(010)-oriented α-TiO surface [C2/m], 8.3 Å film by DFT (PBE) -> density of states within about 0.2 eV of the Fermi energy 0.399 states/eV per atom